{"formula": "TiCoNi4Al4", "sg": "Cm", "case": "(010) surface, 4.1 Å thick layer", "xc": "HISS", "density of states within about 0.2 eV of the Fermi level [states/eV per atom]": 0.407}